DFT results

AuScO2 [R-3m] was studied in PBEsol, where its bulk modulus K equals 150 GPa.
Within r²SCAN, Cs2KCo3Se6 [C2/m] is found to have a ΔEf of -0.63 eV/atom.
Within HSE06, Zn3STe2 [Imm2] is found to have a calculated band gap of 2.07 eV.
Cs4Li4PoTe3 [I4mm] was studied in PBEsol, where its stiffness matrix element C33 equals 25.67 GPa, its stiffness matrix element C44 equals 6.46 GPa, its Hill-averaged Poisson ratio equals 0.263, its longitudinal acoustic velocity (polycrystalline average) equals 2.519 km s⁻¹, its transverse elastic wave velocity in the polycrystal equals 1.428 km s⁻¹ and its ΘD (elastic) equals 145.3 K.